polar orthorhombic ZrO2, Cl substitutional on O, on the 4a site with 3 Zr + 1 O neighbours at a mean 2.23 Å, with the pure elements as reservoirs / HSE06 (remark: not checked against measurements) / formation energy for E_F in the middle of the band gap: 3.46 eV / energetically most favorable charge state, Fermi level halfway between VBM and CBM: 1 e / formation energy at the VBM for charge state +1: 0.69 eV / formation energy at the VBM for charge state 0: 5.66 eV / formation energy at the VBM for charge state -1: 10.63 eV
zinc-blende GaSb (F-43m), interstitial As, with the pure elements as reservoirs / rev-vdW-DF2 with HSE06 band edges (remark: an unsure finite-size correction; a lower state may be missing; not checked against measurements) / formation energy for E_F in the middle of the band gap: 2.64 eV / energetically most favorable charge state, Fermi level halfway between VBM and CBM: 1 e
wurtzite BeO (P6_3mc), Y substitutional on Be, with the pure elements as reservoirs / r2SCAN with HSE06 band edges (remark: not checked against measurements) / formation energy for E_F in the middle of the band gap: 3.73 eV / energetically most favorable charge state, Fermi level halfway between VBM and CBM: 1 e
HfSiO4 (I41/amd), interstitial H, with the pure elements as reservoirs / rev-vdW-DF2 with HSE06 band edges (remark: a lower state may be missing; not checked against measurements) / formation energy for E_F in the middle of the band gap: 1.05 eV / energetically most favorable charge state, Fermi level halfway between VBM and CBM: 1 e
zinc-blende GaAs (F-43m), H substitutional on As, with the pure elements as reservoirs / rev-vdW-DF2 with HSE06 band edges (remark: not checked against measurements) / formation energy for E_F in the middle of the band gap: 2.79 eV / energetically most favorable charge state, Fermi level halfway between VBM and CBM: 0.00 e
tetragonal PbTiO3 (P4mm), interstitial Al, with the pure elements as reservoirs / rev-vdW-DF2 with HSE06 band edges (remark: a lower state may be missing; not checked against measurements) / formation energy for E_F in the middle of the band gap: -1.77 eV / energetically most favorable charge state, Fermi level halfway between VBM and CBM: 3 e
greenockite (CdS), Na substitutional on Cd, with the pure elements as reservoirs / rev-vdW-DF2 with HSE06 band edges (remark: not checked against measurements) / formation energy for E_F in the middle of the band gap: 0.23 eV / energetically most favorable charge state, Fermi level halfway between VBM and CBM: -1 e
rutile SnO2 (P4_2/mnm), Co substitutional on Sn, with the pure elements as reservoirs / r2SCAN with HSE06 band edges (remark: not checked against measurements) / formation energy for E_F in the middle of the band gap: 3.47 eV / energetically most favorable charge state, Fermi level halfway between VBM and CBM: 0.00 e
zinc-blende ZnSe, interstitial Li, with the pure elements as reservoirs / HSE06 (remark: a lower state may be missing; not checked against measurements) / formation energy for E_F in the middle of the band gap: -0.93 eV / energetically most favorable charge state, Fermi level halfway between VBM and CBM: 1 e / formation energy at the VBM for charge state +1: -2.14 eV
YAl3N4 (Cm), interstitial F, an ordered alloy, with the pure elements as reservoirs / rev-vdW-DF2 with HSE06 band edges (remark: a lower state may be missing; not checked against measurements) / formation energy for E_F in the middle of the band gap: -2.28 eV / energetically most favorable charge state, Fermi level halfway between VBM and CBM: -1 e
WO3 (P2_1/c), Y substitutional on W, with the pure elements as reservoirs / rev-vdW-DF2 with HSE06 band edges (remark: not checked against measurements) / formation energy for E_F in the middle of the band gap: 2.09 eV / energetically most favorable charge state, Fermi level halfway between VBM and CBM: -3 e
ZnInGaO4 (R3m), Pt substitutional on In, with the pure elements as reservoirs / r2SCAN with HSE06 band edges (remark: not checked against measurements) / formation energy for E_F in the middle of the band gap: 2.57 eV / energetically most favorable charge state, Fermi level halfway between VBM and CBM: 1 e
anatase (TiO2), interstitial Si, with the pure elements as reservoirs / r2SCAN with HSE06 band edges (remark: a lower state may be missing; not checked against measurements) / formation energy for E_F in the middle of the band gap: -7.28 eV / energetically most favorable charge state, Fermi level halfway between VBM and CBM: 4 e
rhombohedral Bi2Te3 (R-3m), F on Te's site, on the 3a site with 6 Bi neighbours at a mean 3.27 Å, with the pure elements as reservoirs / rev-vdW-DF2 with HSE06 band edges (remark: not checked against measurements) / formation energy for E_F in the middle of the band gap: -1.96 eV / energetically most favorable charge state, Fermi level halfway between VBM and CBM: 1 e
α-Si3N4 (P31c), interstitial K, with the pure elements as reservoirs / HSE06 (remark: a lower state may be missing; not checked against measurements) / formation energy for E_F in the middle of the band gap: 1.06 eV / energetically most favorable charge state, Fermi level halfway between VBM and CBM: 1 e / formation energy at the VBM for charge state +1: -2.01 eV
B3 AlAs, K substitutional on Al, with the pure elements as reservoirs / r2SCAN with HSE06 band edges + a polaron self-interaction correction (remark: not converged with the cell's size; not checked against measurements) / formation energy for E_F in the middle of the band gap: 3.61 eV / energetically most favorable charge state, Fermi level halfway between VBM and CBM: -1 e
MgO (Fm-3m), Na on Mg's site, with the pure elements as reservoirs / r2SCAN with HSE06 band edges (remark: not checked against measurements) / formation energy for E_F in the middle of the band gap: 2.70 eV / energetically most favorable charge state, Fermi level halfway between VBM and CBM: -1 e
α-SnO, interstitial Pt, with the pure elements as reservoirs / rev-vdW-DF2 with HSE06 band edges (remark: an unsure finite-size correction; a lower state may be missing; not checked against measurements) / formation energy for E_F in the middle of the band gap: 2.03 eV / energetically most favorable charge state, Fermi level halfway between VBM and CBM: 0.00 e
yttrium aluminum garnet (Y3Al5O12), Zr substitutional on Y, with the pure elements as reservoirs / rev-vdW-DF2 with HSE06 band edges (remark: not checked against measurements) / formation energy for E_F in the middle of the band gap: 0.38 eV / energetically most favorable charge state, Fermi level halfway between VBM and CBM: 1 e
4H-SiC, Au substitutional on Si, on the 2b site with 4 C neighbours at a mean 1.89 Å, with the pure elements as reservoirs / rev-vdW-DF2 with HSE06 band edges (remark: not checked against measurements) / formation energy for E_F in the middle of the band gap: 6.45 eV / energetically most favorable charge state, Fermi level halfway between VBM and CBM: 0.00 e
zinc-blende InSb, P substitutional on Sb, with the pure elements as reservoirs / HSE06 (remark: an unsure finite-size correction; not checked against measurements) / formation energy for E_F in the middle of the band gap: 0.01 eV / energetically most favorable charge state, Fermi level halfway between VBM and CBM: 0.00 e / formation energy at the VBM for charge state 0: 0.01 eV
ferroelectric LiTaO3 (R3c), Sn on Ta's site, with the pure elements as reservoirs / r2SCAN with HSE06 band edges (remark: not checked against measurements) / formation energy for E_F in the middle of the band gap: 5.43 eV / energetically most favorable charge state, Fermi level halfway between VBM and CBM: -1 e
α-As2Se3, interstitial Ti, with the pure elements as reservoirs / HSE06 (remark: a lower state may be missing; a hybrid suits this metal reservoir poorly; not checked against measurements) / formation energy for E_F in the middle of the band gap: -0.92 eV / energetically most favorable charge state, Fermi level halfway between VBM and CBM: 0.00 e / formation energy at the VBM for charge state +3: -3.35 eV / formation energy at the VBM for charge state +2: -2.96 eV / formation energy at the VBM for charge state 0: -0.92 eV / formation energy at the VBM for charge state -2: 2.37 eV
tetragonal BaTiO3 (P4mm), interstitial P, with the pure elements as reservoirs / HSE06 (remark: the perfect host is probably unstable at 0 K; a lower state may be missing; an unsure finite-size correction; not checked against measurements) / formation energy for E_F in the middle of the band gap: 0.00 eV / energetically most favorable charge state, Fermi level halfway between VBM and CBM: 5 e / formation energy at the VBM for charge state +5: -8.42 eV